Computed values

crystal; space group; theory; remark; result
BiMg14Ca; No. 38; r2SCAN; -; resistivity–mean free path product along the worst axis 23.2 ×10⁻¹⁶ Ω m²
Cu3Er2CsS5; No. 63; r2SCAN; 4f levels left out; "pressure derivative of the band gap -8.9 meV/GPa; calculated band gap volume deformation potential 0.52 eV; calculated rate of change of the minimum vertical gap with the natural logarithm of volume 0.52 eV; bulk modulus −V(∂P/∂V) 58.3 GPa"
Ni5Nb3Sb5; No. 5; r2SCAN; -; "shortest Nb–Ni bond length 2.43 Å; shortest Ni–Sb bond length 2.51 Å"
Sr3NaSb2H; No. 71; r²SCAN+rVV10; -; "a-axis hole effective mass 0.14 m_e; effective mass of holes in the b direction 1.5 m_e"
TlCmW2O8; No. 15; r2SCAN; -; "mean Tl Bader volume 26.1 Å^3; average Bader volume of Cm 16.6 Å^3; mean W Bader volume 9.2 Å^3; mean O Bader volume 13.2 Å^3"
AlPt7Ca2As3; No. 119; r2SCAN; -; "G 44.8 GPa; Young's modulus E 122 GPa; Poisson's ratio 0.36; crystal density 12.1 g/cm3; bulk modulus −V(∂P/∂V) 146 GPa; universal anisotropy index A^U 0.13"
GaMoF6; R-3; r²SCAN+U; -; "NV (300 K) 1.9e+21 cm⁻³; separation of the two highest valence bands in the VBM spin channel 0.00 eV; absolute energy difference between the majority- and minority-spin VBMs 2.98 eV"
SrEu2V2O8; R-3m; r2SCAN; -; E_form -3.11 eV/atom
Zn2Cu3La2; No. 12; r2SCAN; -; "lanthanum 5d occupation number per atom 2.5; DOS-weighted average of E − EF over occupied La 5d states -2.03 eV; lanthanum 4f occupation number per atom 0.2; DOS-weighted average of E − EF over occupied La 4f states -1.64 eV; copper 3d occupation number per atom 9.7; DOS-weighted average of E − EF over occupied Cu 3d states -3.26 eV"
CaO3; Aea2; r2SCAN; -; "me* (DOS) 1.6 m_e; conduction band effective density of states Nc at 300 K 5.1e+19 cm⁻³; energy offset of the second conduction band from the first 0.13 eV; hole effective mass mp* 2.1 m_e; valence band DOS mass 2.1 m_e; NV (300 K) 7.4e+19 cm⁻³"
RhNiIO6; No. 163; r²SCAN shifted to the HSE06 gap; -; "threshold energy for direct absorption of 1 per micrometer 3.02 eV; calculated onset–gap separation (E_onset − E_gap) 0.40 eV; threshold energy for direct absorption of 10 per micrometer 3.34 eV; direct absorption coefficient at 589 nm 0.00 per μm; photovoltaic efficiency limit of a 0.5 μm film from direct optical transitions 3.7 %"
BeCe2S4; No. 11; r2SCAN; -; conduction-band effective mass 0.68 m_e